First-principles data

| Crystal | Symmetry | Functional | Theoretical band gap E_g [eV] |
|---|---|---|---|
| YBiTe3 | R-3m | HSE06 | 1.40 |